Calculated properties

A top Al atom (originally bonded to 3 F and 3 O) carrying 1 I (the surface has 1 F fewer) on fluorinated α-Al2O3(0001), with 10.2 F per nm² (in a rebuilt form of the surface, 1.37 nm² cell) was studied in r2SCAN+rVV10 (remark: the surface has many rebuilt forms, and lower ones may exist), where its outward displacement Δz of the aluminum atom equals 0.02 Å.